formula; symmetry; system; functional; surface energy [J/m²]
Bi(TeO3)I; P21/c; (210) surface, ending in TeO (out of BiTeO2) over half a plane of O, Te, half a plane of I, O, half a plane of O, half a plane of I, half a plane of O, BiO (out of BiTeO2) and Bi; r2SCAN+rVV10; 0.35
CaGa2As2O7; R32; (10-14)-oriented surface, terminated by O over Ga, O and O; r²SCAN; 0.77
tetragonal TlS; I4/mcm; (100) surface, ending in S over 2 Tl; r2SCAN+rVV10; 0.35